DFT results

- amorphous indium gallium zinc oxide with an atomic ratio of In:Ga:Zn = 1:4:1, Ga atom (with a share of the trapped electrons; neighbours O at 1.88, 1.94, 1.96 and 2.03 Å; nearest metal Ga at 2.57 Å; 4.29 Å from the defect) at interstitial H (charge -1; as a hydroxyl; nearest metals Ga at 2.4 Å, In at 2.4 Å, Ga at 2.5 Å, Zn at 2.6 Å and Ga at 2.7 Å): HSE06 on r2SCAN geometries (remark: such values missed their lab check; a learned potential made the glass; metals trap two of the electrons, and in HSE06 such forms are almost never as stable as charge +1) gallium-71 quadrupolar coupling C_Q 10.2 MHz, electric field gradient asymmetry parameter 0.42
- amorphous indium gallium zinc oxide with an atomic ratio of In:Ga:Zn = 1:2:1, Ga atom (neighbours O at 1.89, 1.90, 1.93 and 2.25 Å; H at 1.62 Å; nearest metal Zn at 2.91 Å; 1.62 Å from the defect) at an O vacancy holding two H (charge 0; as two H on metals; the missing O was bonded to 2 Ga and 1 Zn; nearest metals Ga at 1.7 Å, Zn at 2.6 Å, Ga at 2.6 Å, Ga at 3.1 Å and Ga at 3.1 Å): HSE06 on r2SCAN geometries (remark: such values missed their lab check; a learned potential made the glass; includes a lasting rearrangement of the glass) gallium-71 quadrupolar coupling C_Q 26.5 MHz, electric field gradient asymmetry parameter 0.39
- amorphous Ga-Zn oxide (Ga:Zn = 5:1), Ga atom (bonded to 4 O at 1.79 to 1.95 Å), defect-free, quenched sample 3: r2SCAN with semicore states (remark: such values missed their lab check; a learned potential made the glass) gallium-71 quadrupolar coupling C_Q 25.2 MHz
- amorphous GaZnO_x (Ga/Zn = 1/1), Ga atom (bonded to 4 O at 1.85 to 1.87 Å), non-defective cell, melt-quench realization 5: LAK on r2SCAN geometries (remark: such values missed their lab check; a learned potential made the glass) gallium-71 quadrupolar coupling C_Q 7.1 MHz
- amorphous In-Ga oxide (In:Ga = 1:5), Ga atom (bonded to 4 O; 2.81 Å from the defect) at interstitial H (charge -1; as H on metal; nearest metals In at 1.8 Å, In at 2.0 Å, Ga at 2.8 Å, Ga at 2.8 Å and In at 3.2 Å): HSE06 on r2SCAN geometries (remark: such values missed their lab check; a learned potential made the glass; usually not the lowest form at this charge; includes a lasting rearrangement of the glass) gallium-71 quadrupolar coupling C_Q -18.9 MHz
- amorphous indium gallium zinc oxide with an atomic ratio of In:Ga:Zn = 3:2:1, Ga atom (bonded to 4 O at 1.84 to 1.89 Å), non-defective cell, melt-quench realization 6: LAK on r2SCAN geometries (remark: such values missed their lab check; a learned potential made the glass) gallium-71 quadrupolar coupling C_Q -8.2 MHz
- amorphous In-Ga-Zn oxide (In:Ga:Zn = 2:3:1), Ga atom (bonded to 4 O; 3.51 Å from the defect) at interstitial H (charge -1; as a hydroxyl; nearest metals Zn at 2.3 Å, Zn at 2.4 Å, Ga at 2.5 Å, Ga at 2.6 Å and Zn at 2.7 Å): r²SCAN (remark: such values missed their lab check; a learned potential made the glass; metals trap two of the electrons, and in HSE06 such forms are almost never as stable as charge +1) gallium-71 quadrupolar coupling C_Q -15.1 MHz, electric field gradient asymmetry parameter 0.54
- non-crystalline InGaZnO4 formed by cooling at 3 kelvin per picosecond, Ga atom (bonded to 5 O; 2.60 Å from the defect) at interstitial H (charge +1; as a hydroxyl; nearest metals Ga at 2.3 Å, Ga at 2.6 Å, In at 2.8 Å, Zn at 2.9 Å and In at 3.0 Å): LAK on r2SCAN geometries (remark: such values missed their lab check; a learned potential made the glass; includes a lasting rearrangement of the glass; the sign means little, as η is near 1) gallium-71 quadrupolar coupling C_Q 5.8 MHz
- amorphous In-Ga oxide (In:Ga = 1:2), Ga atom (bonded to 4 O; to 5 O without the defect; 2.03 Å from the defect) at an O vacancy (charge +2; the missing O was bonded to 1 In and 2 Ga; nearest metals Ga at 2.0 Å, Ga at 2.1 Å, In at 2.2 Å, Ga at 3.3 Å and Ga at 3.5 Å): HSE06 on r2SCAN geometries (remark: such values missed their lab check; a learned potential made the glass) gallium-71 quadrupolar coupling C_Q -11.5 MHz
- amorphous GaZnO_x (Ga/Zn = 2/1), Ga atom (neighbours O at 1.84, 1.85 and 1.97 Å; H at 1.56 Å; nearest metal Zn at 3.06 Å; 1.56 Å from the defect) at interstitial H (charge -1; as H on metal; nearest metals Ga at 1.6 Å, Ga at 2.0 Å, Ga at 2.5 Å, Ga at 3.1 Å and Zn at 3.4 Å): LAK on r2SCAN geometries (remark: such values missed their lab check; a learned potential made the glass; usually not the lowest form at this charge; the sign means little, as η is near 1) gallium-71 quadrupolar coupling C_Q 18.3 MHz, electric field gradient asymmetry parameter 0.94
- amorphous indium gallium zinc oxide with an atomic ratio of In:Ga:Zn = 10:1:1, Ga atom (bonded to 4 O; to 5 O without the defect; 2.19 Å from the defect) at an O vacancy with one H 3.3 Å away (charge -1; as H on metal; the missing O was bonded to 2 Ga and 1 Zn; the metals nearest to the vacant site are Ga at 1.6 Å, In at 2.0 Å, Ga at 2.2 Å, Zn at 3.3 Å and In at 3.7 Å): LAK on r2SCAN geometries (remark: such values missed their lab check; a learned potential made the glass; it may ionize in a larger cell; metals trap two of the electrons, and in HSE06 such forms are almost never as stable as charge +1; includes a lasting rearrangement of the glass) gallium-71 quadrupolar coupling C_Q -26.9 MHz
- non-crystalline Ga2O3, Ga atom (bonded to 4 O; 2.72 Å from the defect) at an O vacancy holding two H (charge +2; as one H on metal and a hydroxyl; the missing O was bonded to 3 Ga; nearest metals Ga at 1.9 Å, Ga at 2.3 Å, Ga at 2.5 Å, Ga at 2.7 Å and Ga at 2.9 Å): HSE06 on r2SCAN geometries (remark: such values missed their lab check; a learned potential made the glass) gallium-71 quadrupolar coupling C_Q 9.5 MHz
- amorphous GaZnO_x (Ga/Zn = 1/2), Ga atom (bonded to 4 O; 3.58 Å from the defect) at interstitial H (charge -1; as a hydroxyl; nearest metals Ga at 2.3 Å, Zn at 2.4 Å, Zn at 2.6 Å, Zn at 2.7 Å and Zn at 3.0 Å): LAK on r2SCAN geometries (remark: such values missed their lab check; a learned potential made the glass; metals trap two of the electrons, and in HSE06 such forms are almost never as stable as charge +1; includes a lasting rearrangement of the glass) gallium-71 quadrupolar coupling C_Q -23.7 MHz
- amorphous GaZnO_x (Ga/Zn = 1/5), Ga atom (bonded to 4 O and 1 H; to 5 O without the defect; 1.83 Å from the defect) at an O vacancy holding one H (charge -1; as H on metal; the missing O was bonded to 1 Ga and 3 Zn; nearest metals Zn at 1.6 Å, Zn at 2.2 Å, Zn at 2.2 Å, Ga at 2.3 Å and Zn at 3.3 Å): r²SCAN (remark: such values missed their lab check; a learned potential made the glass; it may ionize in a larger cell; metals trap two of the electrons, and in HSE06 such forms are almost never as stable as charge +1) gallium-71 quadrupolar coupling C_Q -15.8 MHz, electric field gradient asymmetry parameter 0.29
- amorphous indium gallium zinc oxide with an atomic ratio of In:Ga:Zn = 3:1:1, Ga atom (bonded to 5 O; 3.47 Å from the defect) at interstitial H (charge -1; as a hydroxyl; nearest metals Zn at 2.3 Å, In at 2.4 Å, In at 2.5 Å, In at 3.0 Å and In at 3.2 Å): LAK on r2SCAN geometries (remark: such values missed their lab check; a learned potential made the glass; it may ionize in a larger cell; metals trap two of the electrons, and in HSE06 such forms are almost never as stable as charge +1) gallium-71 quadrupolar coupling C_Q 21.1 MHz
- amorphous indium gallium zinc oxide with an atomic ratio of In:Ga:Zn = 1:3:2, Ga atom (bonded to 4 O at 1.82 to 1.86 Å) (the 3rd highest in coupling of 3 such), non-defective cell, melt-quench realization 8: r2SCAN with semicore states (remark: such values missed their lab check; a learned potential made the glass) gallium-71 quadrupolar coupling C_Q -9.2 MHz
- amorphous indium gallium zinc oxide with an atomic ratio of In:Ga:Zn = 1:3:6, Ga atom (neighbours O at 1.80, 1.80 and 1.83 Å; H at 1.69 Å; nearest metal Ga at 3.04 Å; 1.69 Å from the defect) at an O vacancy holding two H (charge +2; as one H on metal and a hydroxyl; the missing O was bonded to 2 Ga and 1 Zn; nearest metals Ga at 1.8 Å, Ga at 1.9 Å, Zn at 2.6 Å, Zn at 3.2 Å and Ga at 3.4 Å): LAK on r2SCAN geometries (remark: such values missed their lab check; a learned potential made the glass) gallium-71 quadrupolar coupling C_Q 16.8 MHz, electric field gradient asymmetry parameter 0.32
- amorphous InGaO_x (In/Ga = 2/1), Ga atom (bonded to 4 O; 2.73 Å from the defect) at an O vacancy (charge +2; the missing O was bonded to 2 In and 1 Ga; nearest metals Ga at 2.0 Å, In at 2.3 Å, In at 2.5 Å, Ga at 2.7 Å and In at 3.0 Å): HSE06 on r2SCAN geometries (remark: such values missed their lab check; a learned potential made the glass) gallium-71 quadrupolar coupling C_Q 27.3 MHz
- amorphous In-Ga-Zn oxide (In:Ga:Zn = 5:1:3), Ga atom (bonded to 4 O at 1.79 to 1.94 Å), defect-free, quenched sample 5: LAK on r2SCAN geometries (remark: such values missed their lab check; a learned potential made the glass; the sign means little, as η is near 1) gallium-71 quadrupolar coupling C_Q -20.3 MHz
- amorphous In-Ga oxide (In:Ga = 1:1), Ga atom (bonded to 4 O; 3.04 Å from the defect) at an O vacancy (charge +2; the missing O was bonded to 2 In and 1 Ga; nearest metals In at 2.1 Å, In at 2.7 Å, Ga at 3.0 Å, Ga at 3.0 Å and Ga at 3.2 Å): r²SCAN (remark: such values missed their lab check; a learned potential made the glass; includes a lasting rearrangement of the glass) gallium-71 quadrupolar coupling C_Q -14.8 MHz, electric field gradient asymmetry parameter 0.40